Calculated properties

binary-encounter-Bethe (BEB) theory on Hartree-Fock orbitals with an ωB97M-V threshold run on gaseous PF2Cl, name: chlorodifluorophosphine (remark: not checked against measurements) finished: maximum total electron ionization cross section σ_max = 7.23 Å², incident electron energy at maximum ionization cross section = 90 eV